Crystal, Space group, System, Method, Result
Cr3N2, -, "(0001) film, slab thickness of about 7 Å", BLYP, electronic density of states near the Fermi level (within about 0.2 eV) 0.972 states/eV per atom
Ba3SrTa2O9, P-3m1, -, HSE, calculated electronic band gap 4.59 eV